With transition-state theory with Eckart tunneling on r2SCAN-D4//ωB97X-D3(BJ), we obtain for gas-phase abstraction from IrH(PF₃)₄ by NH₂ to form Ir(PF₃)₄ and NH₃ (remark: not checked against measurements; overstated, as the saddle lies below the reactants; strong spin-orbit coupling is left out) a decadic logarithm of the reaction rate constant in cm³ per molecule per second at 100 °C in the high-pressure limit of -11.5, a decadic logarithm of the reaction rate constant in cm³ per molecule per second at 200 °C in the high-pressure limit of -11.9, a decadic logarithm of the reaction rate constant in cm³ per molecule per second at 300 °C in the high-pressure limit of -12.1 and a decadic logarithm of the reaction rate constant in cm³ per molecule per second at 400 °C in the high-pressure limit of -12.3.